Simulation summary

magnesium zirconium titanium nitride (Mg₃ZrTi₂N₆) (space group C2/m) by PBEsol (remark: doubtful) -> effective mass of electrons 0.39 m₀
ordered Sc₀.₅In₀.₅N (space group Cmmm) by r2SCAN -> effective mass of electrons 0.20 m₀
RuNO₂F₆ (space group Cmmm) by rVV10 (remark: doubtful) -> effective mass of electrons 5.65 m₀
CaHfIrAl (space group F-43m) by r2SCAN -> effective mass of electrons 0.84 m₀
Rb6OPo2 (space group P-3m1) by MS-B86bl -> effective mass of electrons 0.25 m₀
rubidium potassium indium iodide (Rb₂KInI₄) (space group P2/m) by mTASK (remark: doubtful) -> effective mass of electrons 0.89 m₀
In₄TeSe₂S (space group Cm) by r2SCAN+rVV10 -> effective mass of electrons 0.13 m₀
SnSi2Ge3N8 (space group Pm) by HSE06 -> effective mass of electrons 0.33 m₀